{"compound": "low-density amorphous InGaZnO4 (5.24 g/cm³)", "system": "Zn atom (bonded to 3 O; 2.57 Å from the defect) at an O vacancy (charge 0; the missing O was bonded to 2 In and 2 Zn; nearest metals In at 1.8 Å, In at 2.2 Å, Zn at 2.5 Å and Zn at 2.6 Å)", "method": "LAK on r2SCAN geometries", "remark": "such values missed their lab check; a learned potential made the glass", "⁶⁷Zn quadrupolar coupling constant C_Q [MHz]": 46.6}